First-principles data

Calculations on a surface O atom (bonded to H and Ti, and to Ti of the adsorbate; donating an H bond to O; 0.3 Å above the adsorbate-free surface's top heavy atom) beside the adsorbed product of the step O-Ti(OtBu)3* + H2O → O-Ti(OH)(OtBu)2* + tBuOH (earlier: Ti(OtBu)4 binds at O-H and loses OtBu as tBuOH) on hydroxylated (001) surface of anatase TiO$_2$ with 4.7 terminal OH groups per nm² (adsorbate coverage of 0.78 per nm²) with r2SCAN+rVV10 (remark: the real surface's full reconstruction is left out; the product may have lower forms) yield a bond length O-H of 0.98 Å, a bond length O-Ti of 2.04 Å, a bond length O-Ti (to the adsorbate) of 1.96 Å and a hydrogen-bond length from H to its acceptor (donated to O) of 1.89 Å.

Calculations on an N atom (bonded to 2 C, and to Si of the surface) of intact adsorbed 1,2,4-triazole on am-SiO$_2$ with a surface F concentration of 4.1 at./nm² (adsorbate coverage of 0.69 per nm²) with HSE06 ΔSCF on r2SCAN+rVV10 geometries (remark: its lab check passed, but had no case like this; one small patch, and a learned potential made the glass; the surface is metastable, as it has a lower form) yield a core-level N 1s binding energy (from the vacuum level of the adsorbate-free surface, calibrated to one measured line) of 406.53 eV.

With binary-encounter-Bethe (BEB) theory on Hartree-Fock orbitals with an ωB97M-V threshold, we obtain for gaseous AsH(NMe2) (name: (dimethylamido)hydridoarsenic) (remark: this method missed its lab check) a peak total electron-impact ionization cross section of 12.1 Å².

Calculations on aqueous HF + H$_3$O⁺ + Al(OH)F(H$_2$O)-NHAl(OH)$_2$(H$_2$O) (AlN cluster model), intermediate of Al-N bond cleavage (3 further explicit waters, etchant at 1 mol/L, its parts already together, a path on which the metal first binds the new group; at this point: with the bond whole and a new group other than water on the metal) with ωB97M-V/SMD//B3LYP-D4 yield a Al-N Wiberg bond order (bond to the leaving group) of 0.40, an intrinsic atomic orbital charge on the central Al of 1.52 e and an intrinsic atomic orbital charge on the leaving N of -1.04 e.

Calculations on dissolved Re in ZrB$_2$ in P6/mmm (rich limits from the elemental reference phases or the onset of spontaneous vacancy formation, neglecting secondary compound phases) with PBEsol on r2SCAN geometries (remark: the same calculation in r2SCAN missed its lab check; may not be converged with the cell's size; this route is in doubt) yield an equilibrium activation energy of diffusion by Zr vacancies, from its most stable site (Zr-rich) of 11.10 eV and an equilibrium activation energy of diffusion by Zr vacancies, from its most stable site (B-rich) of 7.86 eV.

With HSE06 hybrid DFT, we obtain for the B-Mg pair (B$_{C}$–Mg$_{Si}$) in 4H-SiC (4H polytype, charge 0, spin 1/2, on the hexagonal site of Si and the quasi-cubic site of C, about C1 symmetry, nucleus: Si with 4 C at 1.86 to 1.88 Å, 1.86 Å from the atom with the most spin) (remark: this charge is never the stable one; the isotropic part lacks core polarization) an isotropic ²⁹Si hyperfine coupling a of 24.8 MHz and an axial ²⁹Si hyperfine coupling b (A∥ = a + 2b) of 0.55 MHz.

Calculations on Ge-site Mo in argutite (GeO$_2$) (overall spin moment 0 μB when the defect charge is +2, 1 μB when it is +1) with HSE06 hybrid DFT (remark: such energies were too low in their lab check) yield a vertical emission energy if radiative (electron capture at charge +2) of 2.01 eV and a vertical photoionization energy (hole release from charge +2) of 1.76 eV.

Calculations on a free-standing 1.13 nm thick (10-11) film of TaSi2 in P6222 (29 atomic layers, both faces Si-terminated and cut 0.67 Å above the next Si layer, 300 K, current along [11-2-3]) with PBEsol on rescaled r2SCAN geometries (remark: not checked against measurements) yield a ballistic conductance per width of 4.03 G₀/nm, a ballistic conductance per cross-sectional area of 0.278 ×10¹⁵ S/m², a ratio to the bulk's ballistic conductance per area of 0.729 and a ratio to the bulk's conductivity (at the same constant relaxation time) of 0.331.

With dielectric-dependent r2SCAN hybrid on r2SCAN geometries, we obtain for Ca on Ga's site at the perfect basal screw dislocation in GaN in P6$_3$mc (Burgers vector 1/3⟨11-20⟩, line along ⟨11-20⟩, core structure: shuffle set, in the middle of a six-membered ring, one defect per 12.7 Å of line) (remark: the same calculation in r2SCAN missed its lab check in Si) a binding energy to the dislocation (positive if they attract, charge -1) of 1.84 eV.

Calculations on Ta on Al's site in zinc-blende AlP in F-43m (charge +2, no free-carrier scattering, 1e20 defects/cm³) with r2SCAN + T-matrix and Boltzmann transport (remark: this method missed its lab check on dopants that give free carriers; the defect's scattering is probably a little low) yield a mean phonon-defect scattering rate (1 THz) of 1.7 ns⁻¹, a mean phonon-defect scattering rate (1.5 THz) of 17 ns⁻¹, a mean phonon-defect scattering rate (2 THz) of 220 ns⁻¹, a mean phonon-defect scattering rate (3 THz) of 150 ns⁻¹, a mean phonon-defect scattering rate (4 THz) of 110 ns⁻¹ and a mean phonon-defect scattering rate (6 THz) of 110 ns⁻¹.

Calculations on P hopping between interstitial positions in NiSi in Pnma (parallel to [010], the direction of highest diffusivity, in 1 bar PH$_3$ + 1 bar H$_2$, treated as a dilute solid solution with no compound phases, at equilibrium P replaces one Si and pushes it off its site) with RPBE + harmonic transition-state theory on rescaled r2SCAN geometries and vibrations (remark: not checked against measurements; the lowest interstitial has a host atom off its site, which may take a high barrier to reach; in the undisturbed crystal it would dissolve less, bind to vacancies much more strongly and perhaps move faster; one saddle of the network is mostly a move of host atoms, with an assumed prefactor; reaching this path from the most stable site may cost more) yield a log10 of the permeability in atoms/(m s) (100 °C) of -32.6, a log10 of the permeability in atoms/(m s) (400 °C) of -8.0 and a log10 of the permeability in atoms/(m s) (800 °C) of 3.7.

Calculations on the CH$_3$OH* → CH$_2$OH* + H* step on ruthenium(0001) carrying 3.1 preadsorbed N,N'-dimethylacetamidinate (Me-amd) ligands per nm² (1.59 nm² cell, Me-amd: N,N'-dimethylacetamidinate) with optB88-vdW//rev-vdW-DF2 (remark: the same calculation in rev-vdW-DF2 missed its lab check on clean surfaces' barriers; it binds differently on the clean surface; the clean surface's cell may differ in width) yield an energy of the transition state less that on the clean surface, both relative to the gas of 0.55 eV.

With HSE06 hybrid DFT, we obtain for Mg on Hf's site next to interstitial H in HfZrO4 in Pc (net spin 0 μB at charge +1 and 1 μB at charge 0) (remark: one charge is never the lowest (negative U)) a mass-weighted displacement ΔQ between the charge states (+1/0) of 5.67 amu^½ Å and a largest displacement of an atom between the charge states (+1/0) of 0.97 Å.

With r2SCAN meta-GGA, we obtain for TaN in P-62m (ε phase, uniaxial tension along [2-1-10], other stresses relaxed) a true tensile stress (at 20.9% tensile strain) of 54.4 GPa, a true tensile stress (at 21.2% tensile strain) of 51.0 GPa and a true tensile stress (at 22.5% tensile strain) of 23.2 GPa.

Calculations on the band of the bend of OH bonded to Ga and In (mixed with the Hf-O stretch of OH bonded to Hf and In; the lower in wavenumber of 2 such; one mode per cell) at the reacting site before the step O-H* + O-HfCl3* → (O)2HfCl2* + HCl (earlier: HfCl4 binds at O-H and loses Cl as HCl) on amorphous InGaZnO$_4$ with 6.9 OH/nm² (in-plane cell area of 1.2 nm²) with DFT (PBEsol) (remark: not checked against measurements; one small patch, and a learned potential made the glass) yield an infrared intensity (per cell, field normal to the surface) of 2.8 km/mol.

With HSE06 on r2SCAN geometries, we obtain for an O atom (bonded to 3 In and 1 Zn at 1.89 to 2.23 Å) in amorphous InZnO_x (In/Zn = 5/1) (pristine, quenched model 5) (remark: such values missed their lab check; a learned potential made the glass) a quadrupole coupling C_Q of ¹⁷O of -1.87 MHz.